First-principles data

[r2SCAN+rVV10] triclinic CoO(OH)·H₂O in P1, NM calculation: mass density = 3.79 g cm⁻³, cohesive energy (E_coh) = 4.09 eV atom⁻¹; vs measured: Co(OH)3 (phase not stated): density 4.46 g/cm³
[HSE] Cs2CuO2 in I4/mmm: theoretical band gap = 2.10 eV
[r²SCAN] rhombohedral nickel(II) selenide in R3m: bulk modulus K = 74 GPa
[r2SCAN+U] cubic Li₄Co₃O₈ in P4₁32: average volume per atom = 8.6 Å³ per atom
[rev-vdW-DF2] rhombohedral carbon oxysulfide in R3m: net magnetization = 0.00 μ_B/atom
[r2SCAN+D3] trigonal cuprous iodide in P3m1: net magnetization = 0.00 μ_B/atom
[HSE] monoclinic LiCuMnS₂ in P2/m: formation energy = -0.99 eV atom⁻¹
[r2SCAN+rVV10] rhombohedral cobalt(III) fluoride in R3̄c: mass density = 4.20 g cm⁻³, cohesive energy (E_coh) = 4.09 eV atom⁻¹; vs measured: density 3.9 g/cm³, cohesive energy 3.77 eV per atom (heats of formation)
[r2SCAN+U] Rb2MnCl5 in Cmcm: mass density = 2.73 g cm⁻³, energy above the convex hull of competing phases = 3 meV atom⁻¹
[r2SCAN+U] orthorhombic VAsO₄ in Cmcm: theoretical direct band gap = 1.50 eV
[r²SCAN] rhombohedral silver iron sulfide in R3m: formation energy = -0.32 eV atom⁻¹
[r2SCAN+D4] rhombohedral Au₃AsSe₃ in R3c: formation energy = -0.06 eV atom⁻¹